CoIr6Ru5 [#71] / PET-OMat-S (machine-learned potential) / modulus of rigidity (Hill average): 203.0 GPa / polycrystalline Young's modulus (Hill): 496.7 GPa / Voigt-Reuss-Hill Poisson ratio ν_VRH: 0.224 / longitudinal wave velocity of the polycrystalline aggregate: 5.775 km/s / polycrystalline shear wave velocity: 3.446 km/s / Debye temperature from elastic constants: 472.2 K
Ti2Ta5Nb [I4/mmm], neutral Ta vacancy (next to 8 Ta), 32-atom cell / r²SCAN / average outward displacement of the defect's nearest neighbors: -0.186 angstrom / maximum host-atom displacement: 0.189 angstrom
UIn3 [Pm-3m], Al substituting for In, 1 in 24 / r²SCAN / DOS within ~0.4 eV of EF: 0.484 states/eV per atom / net spin magnetic moment per cell: 0.000 Bohr magnetons
Ni7Nb6 [#166] / r²SCAN / average volume per atom: 14 Å³/atom
Ni5Pd4Fe4, (100) surface slab, film thickness ~9 Å, plane indexed on the ordered lattice, Mn replacing the outermost Fe atoms / HSE06 / largest local magnetic moment (spin contribution): 4.286 Bohr magnetons
Zn5Au2Ir [#139], (1 0 0) facet, 8.0 Å slab / PBEsol / DOS within ~0.2 eV of EF: 0.274 states/eV per atom
ordered Ge0.75Si0.25 [#11], (1 0 0) facet, H-terminated 13.7 Å slab / HSE06 / computed min. direct gap: 1.298 eV / surface formation energy with respect to the bulk and H2 molecules: 0.263 J/m^2
FeRuSrGe2 [#119], (1 0 0) facet, 4.1 Å slab / PBEsol+DMFT / maximum PM-phase persistent d-shell moment: 2.430 Bohr magnetons / largest instantaneous d-shell magnetic moment: 2.656 Bohr magnetons